First-principles data

We ran mBEEF on MoW3Os2Te8 (space group P1) (remark: doubtful: it includes the strain energy of another functional's geometry) and found that its energy relative to the composition-weighted average of Mo2OsTe4 and W2OsTe4 in their P-1 forms is -2.044 meV per atom.